Computed values

Q: What does r2SCAN meta-GGA give for Ni₂CuGa in #123 (on the lattice of Pt2CuGa)?
A: The lowest optical phonon at the zone centre (negative if imaginary) is 92.24 cm⁻¹.